First-principles data

La-Rh-Cu-In compound La₂Rh₅Cu₂In (P4/mbm)
functional: r²SCAN
average QTAIM atomic volume of La: 19.0 Å³
average QTAIM atomic volume of Rh: 18.9 Å³
average QTAIM atomic volume of Cu: 11.8 Å³
average QTAIM atomic volume of In: 17.9 Å³

barium gallium nitride (BaGaN) (Cm)
functional: r²SCAN
average QTAIM atomic volume of Ba: 28.3 Å³
average QTAIM atomic volume of Ga: 27.1 Å³
average QTAIM atomic volume of N: 16.6 Å³

yttrium palladium antimonide (Y₆PdSb₂) (P6̄2m)
functional: r²SCAN+rVV10
average QTAIM atomic volume of Y: 20.3 Å³
average QTAIM atomic volume of Pd: 39.6 Å³
average QTAIM atomic volume of Sb: 42.6 Å³

potassium calcium plutonium oxide (K₃CaPu₂O₆) (C2/m)
functional: r²SCAN+U
average QTAIM atomic volume of K: 19.0 Å³
average QTAIM atomic volume of Ca: 12.2 Å³
average QTAIM atomic volume of Pu: 17.6 Å³
average QTAIM atomic volume of O: 16.1 Å³

Zr-Rh-Pd-Cu compound ZrRhPdCu (F4̄3m)
functional: r²SCAN
average QTAIM atomic volume of Zr: 12.3 Å³
average QTAIM atomic volume of Rh: 18.5 Å³
average QTAIM atomic volume of Pd: 17.9 Å³
average QTAIM atomic volume of Cu: 12.6 Å³

yttrium manganese germanide (Y₄MnGe₈) (Pmm2)
functional: r²SCAN
average QTAIM atomic volume of Y: 15.8 Å³
average QTAIM atomic volume of Mn: 14.1 Å³
average QTAIM atomic volume of Ge: 24.1 Å³

Ca2NiIrSb2 (Ibam)
functional: r²SCAN
average QTAIM atomic volume of Ca: 14.6 Å³
average QTAIM atomic volume of Ni: 14.8 Å³
average QTAIM atomic volume of Ir: 22.9 Å³
average QTAIM atomic volume of Sb: 33.6 Å³

calcium iron boride (CaFeB) (P4/nmm)
functional: r²SCAN+rVV10
average QTAIM atomic volume of Ca: 19.9 Å³
average QTAIM atomic volume of Fe: 12.0 Å³
average QTAIM atomic volume of B: 16.3 Å³